Simulation summary

βI-CoLi2SiO4 / r2SCAN+U / heat of formation -2.45 eV per atom
BaMg5P4 (space group P-3m1) / DFT (r2SCAN) / heat of formation -0.95 eV per atom
Rh2BaO4 (space group R-3m, no. 166) / DFT (r2SCAN) / heat of formation -1.52 eV per atom
MgTiPt2As2 (space group I-42d) / DFT (r2SCAN) / heat of formation -0.86 eV per atom